Hf3ZrO8 [Pmm2], Ta substituting for Hf (site 2 of 2), 1 in 6; DFT-PBEsol; total spin moment m_s of the cell: 0.972 μB; maximum local spin moment: 0.339 μB
ReGe2 [C2/m, monoclinic], (100) face, thickness t = 16.0 Å; r2SCAN+D3(BJ) (remark: doubtful: it includes the strain energy of another functional's geometry); surface energy σ: 2.02 J m⁻²